Computed values

According to PBEsol, the band of the twist of SiH2 bonded to C and Si (mixed with the rock of CH3 bonded to Si; one mode per cell) at the reacting site after the step SiH3CH3(g) → SiH2CH3* + H* (at the two atoms of one dimer (bare Si and bare Si)) on clean Si(001)-2×1 (2.4 nm² cell) (remark: not checked against measurements; the product may have lower forms; rough, from few k-points) has an IR intensity per cell summed over both in-plane directions of 8.5 km/mol.
At the ωB97X-D3(BJ) level, gaseous SnMe(OH)3⁻ (doublet, anion of: trihydroxo(methyl)tin) shows a d(Sn–C) of 2.170 Å, a shortest Sn–O bond length (central atom to ligand) of 2.029 Å, a center-to-ligand d_max(Sn–O) of 2.127 Å, a smallest angle between Sn–C and Sn–O bonds at the same Sn atom of 100 °, a largest carbon–tin–oxygen bond angle of 103 ° and a smallest ∠(O–Sn–O) of 86 °.